DFT results

| formula | symmetry | method | bandwidth of hyperbolic dispersion [eV] | mean imaginary part of the interband dielectric function from 800 to 2500 nm |
|---|---|---|---|---|
| Mg6IrPt5 | Cmmm, no. 65 | DFT-r2SCAN | 0.00 | 28 |
| Ta7Mo | Cmmm | DFT-r2SCAN | 0.00 | 23 |
| LaCu2Si | R-3m | DFT-r2SCAN | 0.00 | 28 |
| Ag7Ga2 | P-31m, no. 162 | DFT-r2SCAN | 0.00 | 39 |
| Sr2Cu3ZnGa4 | P-4m2 | DFT-r2SCAN | 0.00 | 29 |
| Zr3SbSe8 | R-3m | r2SCAN+rVV10 | 0.16 | 3.0 |
| BaMgIn2 | R-3m, no. 166 | DFT-r2SCAN | 0.00 | 31 |
| ZrNi4Zn8 | I4/mmm | DFT-r2SCAN | 0.00 | 48 |
| Sr2Mg3Ag | R-3m, no. 166 | DFT-r2SCAN | 0.00 | 32 |
| Ni2As | Cmc21, no. 36 | DFT-r2SCAN | 0.00 | 44 |
| Nb6Ru2Al | C2/m | DFT-r2SCAN | 0.00 | 60 |
| Ni12Sn3As | P4/mmm | DFT-r2SCAN | 0.00 | 61 |
| InGa4 | Fmmm, no. 69 | DFT-r2SCAN | 0.00 | 69 |
| Ca3MgPd8 | R3m | DFT-r2SCAN | 0.00 | 40 |
| Ba2AlTe3O12 | R-3m, no. 166 | DFT-r2SCAN | 0.00 | 0.73 |
| BaSr2Pt9 | R-3m, no. 166 | DFT-r2SCAN | 0.00 | 41 |
| La2RuZn | P21/m, no. 11 | DFT-r2SCAN | 0.00 | 42 |
| Hf4SnC2S | P-6m2 | DFT-r2SCAN | 0.00 | 28 |
| Ba3In2SnBi6 | P-3m1, no. 164 | r2SCAN+rVV10 | 0.00 | 32 |
| Pd5Pt4Al4 | I4/m | DFT-r2SCAN | 0.00 | 36 |
| Au7ZnIn2Sb2 | I4/mmm | DFT-r2SCAN | 0.00 | 55 |
| AgAuZn5 | Imma, no. 74 | DFT-r2SCAN | 0.00 | 31 |
| NbPdGa | I4mm, no. 107 | DFT-r2SCAN | 0.00 | 30 |
| Sr2Pd2Ag | Immm, no. 71 | DFT-r2SCAN | 0.00 | 20 |